r2SCAN+rVV10 run on Hf0.5Zr0.5O2 + 6.25 at.% Si (cation basis), orthorhombic Pbca, antipolar, clamped to the polar phase's (111) plane at +3% biaxial strain, in its own lowest orientation, one quasi-random Hf15Zr15Si2O64 cell (remark: not checked against measurements) finished: E_rel (reference: monoclinic film) = 79.7 meV per formula unit
r2SCAN+rVV10 run on Si-doped t-ZrO2 (P42/nmc, 6.25% Si on cation sites), clamped to the polar phase's (001) plane at 0% biaxial strain, in its own lowest orientation, one quasi-random Zr30Si2O64 cell (remark: this method missed its lab check; the tetragonal cell is distorted, and is tetragonal only on average) finished: E_rel (reference: monoclinic film) = -30.6 meV per formula unit